Within hybrid DFT (HSE06), K$_{2}$La$_{4}$Al$_{3}$Ta$_{2}$WO$_{18}$ (P$\bar{3}$) is found to have a calculated min. direct gap of 1.76 eV, a mass per unit volume of 7.20 g/cm^3 and an E$_{compound}$ − E$_{competing}$ phases of 74 meV per atom.
Within DFT (r2SCAN), ScSi$_{3}$ (Cmcm) is found to have a formation energy from the elements of -0.24 eV atom⁻¹.
Within DFT (r2SCAN), ZnHfN$_{2}$ (I$\bar{4}$2d) (no spin) is found to have a formation energy from the elements of -1.09 eV atom⁻¹.
Within r2SCAN+rVV10, BiGaO$_{2}$ (P2$_{1}$/c) is found to have a mass per unit volume of 8.62 g/cm^3, an E$_{compound}$ − E$_{competing}$ phases of 102 meV per atom, an E$_{coh}$ of 4.35 eV atom⁻¹ and a DOS at E$_{F}$ of 0.11 per eV per atom.
Ru$_{3}$Ir (P6$_{3}$/mmc) was studied in DFT (r2SCAN), where its V/N equals 13.7 A^3/atom.
La$_{3}$CuO$_{5}$ (P$\bar{1}$) was studied in DFT (r2SCAN), where its formation energy from the elements equals -3.13 eV atom⁻¹.
LiNiO2 (C2/c) was studied in r2SCAN+U, where its modulus of rigidity (G) equals 80 GPa and its Young's modulus (Y) equals 201 GPa.
RuV2O7 (Cmmm) was studied in r2SCAN+rVV10, where its net spin moment equals 0.00 Bohr magnetons per atom.
Within DFT (r2SCAN), Ba$_{3}$Cu$_{2}$Ga (P$\bar{3}$m1) (remark: the magnetic order is undecided) is found to have a net spin moment of 0.07 Bohr magnetons per atom.
Within r2SCAN+rVV10, Bi$_{2}$PdHfSe$_{6}$ (P$\bar{1}$) is found to have a formation energy from the elements of -0.70 eV atom⁻¹.
Within hybrid DFT (HSE06), Ba$_{4}$Zn$_{3}$Fe$_{2}$Si$_{3}$O$_{16}$ (P2$_{1}$) is found to have a calculated min. direct gap of 4.49 eV.
Cu3O2(O2) (P-1) was studied in hybrid DFT (HSE06), where its calculated E$_{gap}$ equals 2.68 eV.